RbCsI2O6 (space group Pm) / DFT (PBEsol) / theoretical density 5.013 g/cm³ / average nearest-neighbor distance 2.086 Å / length of lattice vector a 4.524 Å / lattice parameter b 6.435 Å / lattice parameter c 6.465 Å / conventional unit-cell parameter β 90.47 °
BaAu2P4 (space group Fddd) / AM05 (remark: doubtful: it includes the strain energy of another functional's geometry) / E_f -0.48 eV atom⁻¹
YZrAu2Ge2 (space group P3m1) / MACE-MPA-0 (machine-learned potential) / K0 93 GPa
Ba4LiZn (space group P4/mmm) / r2SCAN meta-GGA / volume per atom 47.1 Å3/atom
Al2O3 (space group R3m), -1.2% (10-10) biaxial strain / HSE06 hybrid DFT / calculated smallest direct gap 6.155 eV / ΔE vs. the undeformed cell 3.295 meV per atom / mean in-plane stress (negative in compression) -4.704 GPa; vs experimental value: unstrained Al2O3 (sapphire, R-3c): band gap 9.0 eV
Sr2AuAs (space group Fm-3m) / r2SCAN meta-GGA (remark: without LO-TO splitting) / highest phonon wavenumber at q = 0 (without LO–TO splitting) 127 cm⁻¹
CsLaO2 (space group R3m) / revTPSS / volume per atom 21.2 Å3/atom
AlIn2N3 (space group Imm2) / r2SCAN meta-GGA / volume per atom 13.7 Å3/atom
CdO (space group Fm-3m) / rVV10 / electronic DOS in a window of about ±0.4 eV centered on the Fermi energy 0.337 states/eV per atom / ω_max(Γ) of the simulation cell 368.4 cm⁻¹
BaZn3Ga (space group I4mm) / HSE06 hybrid DFT / volume per atom 22.7 Å3/atom
Cd2Ge (space group Fm-3m) / HISS / elastic stiffness constant C44 23.48 GPa / polycrystalline Poisson's ratio ν (Hill average) 0.333 / polycrystalline longitudinal sound velocity 3.450 km/s / polycrystalline shear wave velocity 1.725 km/s / Debye temperature derived from elastic moduli 202.4 K
W2TiB2 (space group P4/mbm) / r2SCAN meta-GGA / electronic DOS in a window of about ±0.2 eV centered on the Fermi energy 0.206 states/eV per atom
GaAlB2Sb4 (space group Amm2) / DFT (PBEsol) / E_f 0.29 eV atom⁻¹
AgCuMgSnTe4 (space group I-4), -1% uniaxial strain parallel to [001] / evGW0@r2SCAN / calculated energy gap 0.66 eV
Rb2CrH5 (space group P4/mmm) / HSE06 hybrid DFT (remark: not the ground state) / E_f -0.21 eV atom⁻¹
L12 TiPd3, ε_biax = +1.5% in the (111) plane, all other strains zero / HISS / lowest zone-center optical phonon frequency (negative if imaginary) 99.10 cm⁻¹
MgHfIr2 (space group Fm-3m) / AM05 / electronic DOS in a window of about ±0.2 eV centered on the Fermi energy 0.092 states/eV per atom
GaBNAs (space group P-6m2) / r2SCAN+rVV10 / harmonic mean of the directional hole effective masses 0.191 m0
Ba2Sc2O5 (space group P4/mmm), pressurized to 3 GPa / rigid-ion Morse (force field) / volume per atom 15.5 Å3/atom
Tl2PdHgBr6 (space group C2/m) / DFT (PBEsol) / volume per atom 31.2 Å3/atom
Ba2GeO4 (space group I4/mmm), constrained to the Ba2SnO4 lattice / DFT (PBEsol) (remark: without LO-TO splitting) / highest phonon wavenumber at q = 0 (without LO–TO splitting) 517 cm⁻¹
KAlSe2 (space group I4/mcm) / DFT (PBEsol) / elastic stiffness constant C33 90.91 GPa / elastic stiffness constant C44 15.16 GPa / polycrystalline Poisson's ratio ν (Hill average) 0.237 / polycrystalline longitudinal sound velocity 3.681 km/s / polycrystalline shear wave velocity 2.162 km/s / Debye temperature derived from elastic moduli 242.7 K
ScAl2N3 (space group Imm2) / r2SCAN meta-GGA (remark: without LO-TO splitting) / highest phonon wavenumber at q = 0 (without LO–TO splitting) 693 cm⁻¹
In2Al5P7 (space group I-4m2) / PET-OMat-S+D3(BJ) (machine-learned potential) / K0 81 GPa